DFT results

GGA-PBEsol predicts that a neutral Ga antisite on the In site (Ga(In)) (site 4 of 5) in triclinic ordered In0.625Ga0.375Sb in P1 (32-atom cell) has a calculated E_gap (HOMO-LUMO) of 0.016 eV. r2SCAN0 predicts that Al substituting for Ge in SnGe4SiN8 in I-4 (1 in 8) has a calculated E_gap (HOMO-LUMO) of 2.437 eV, a net μ_spin per cell of 1 Bohr magnetons and a highest spin moment of any atom of 0.643 Bohr magnetons. HSE predicts that a neutral Y vacancy in YScInN3 in P2/m (24-atom cell) has a calculated E_gap (HOMO-LUMO) of 0.000 eV. DD-r2SCANH predicts that a neutral Mg antisite on the Se site (Mg(Se)) (site 2 of 2) in tetragonal MgMnSe2O8 in I-4m2 (36-atom cell) has a calculated E_gap (HOMO-LUMO) of 3.038 eV, a net μ_spin per cell of 11 Bohr magnetons and a highest spin moment of any atom of 4.645 Bohr magnetons. LDA predicts that Cl substituting for Br in Tl5Te2Br in I4/mcm (1 in 4) has a calculated E_gap (HOMO-LUMO) of 0.000 eV. DD-PBE0 predicts that Er substituting for Lu (site 1 of 4) in Sr3Lu4O9 in R3 (1 in 8) has a calculated E_gap (HOMO-LUMO) of 5.908 eV, a net μ_spin per cell of 3 Bohr magnetons and a highest spin moment of any atom of 2.958 Bohr magnetons. HSE gives tetragonal FrK2CrO4 (francium potassium chromium oxide) in I-42m a calculated E_gap (HOMO-LUMO) of 2.194 eV and a highest spin moment of any atom of 0.957 Bohr magnetons. r2SCAN+D3(BJ)-ATM predicts that trigonal ordered Hg0.125Zn0.875S0.5Te0.5 in P3m1 has a calculated E_gap (HOMO-LUMO) of 0.000 eV. DD-r2SCANH predicts that Sr at the K position (Sr(K)) (site 2 of 2) in rhombohedral CsK2InCl6 (cesium potassium indium chloride) in R3 (1 in 6) has a calculated E_gap (HOMO-LUMO) of 3.593 eV, a net μ_spin per cell of 1 Bohr magnetons and a highest spin moment of any atom of 0.498 Bohr magnetons. HSE predicts that a neutral In vacancy (V(In)) in cubic Mg-In-Bi compound MgInBi in F-43m (24-atom cell) has a calculated E_gap (HOMO-LUMO) of 0.000 eV. GGA-PBEsol predicts that Ga at the Al position (Ga(Al)) in cubic Ta3Al2C (tantalum aluminum carbide) in P4_132 (1 in 8) has a calculated E_gap (HOMO-LUMO) of 0.000 eV. HSE predicts that Cd at the Bi position (Cd(Bi)) (site 2 of 4) in a sheet of Bi4Sb2S2Te7 (12.5% Cd) has a calculated E_gap (HOMO-LUMO) of 0.000 eV. HSE gives Pb at the Sn position (Pb(Sn)) in orthorhombic ZnGa2SnN4 (zinc gallium tin nitride) in Pmm2 (1 in 4) a calculated E_gap (HOMO-LUMO) of 0.857 eV. LDA predicts that Zn at the In position (Zn(In)) (site 3 of 3) in tetragonal In6As5Sb in P-4m2 (4.17% Zn) has a calculated E_gap (HOMO-LUMO) of 0.000 eV. GGA-PBEsol gives Rh at the Ga position (Rh(Ga)) in TlSe-type In0.5Ga0.5Te (1 in 8) a calculated E_gap (HOMO-LUMO) of 0.000 eV. HSE gives a neutral Ga-on-P antisite (site 2 of 6) in Ga7P6Sb in R3m (42-atom cell) a calculated E_gap (HOMO-LUMO) of 0.000 eV.